DFT results

crystal & space group & case & theory & remark & result \\
\hline
perovskite YCrO$_3$ (001) & - & 7.8 Å thin film & DFT (LDA) & not the ground state; doubtful: it includes the strain energy of another functional's geometry & surface energy 1.97 J/m² \\
Sb2SeTe2 & Cm & (010) surface, 6.3 Å film & DFT-PBE & - & mean distance to the nearest neighbour 2.782 Å; distance between the film's outermost nuclei 4.406 Å; shortest distance between two atoms 2.531 Å \\